First-principles data

formula, case, theory, remark, Fermi level position above the Si0.75Ge0.25 VBM where the stable charge state changes between +1 and 0 [eV]
Si vacancy near the relaxed Si0.75Ge0.25(001)/SiO2 interface, "1.2 Å into the Si0.75Ge0.25 from interface 1, at a site bonded to 1 Ge + 1 O + 2 Si", HISS, one site in one model; includes a wider rearrangement of the stack; the carrier is trapped on other atoms nearby; its rebonding leaves an atom further out short of a bond; the same calculation in HSE06 missed its lab check, 0.23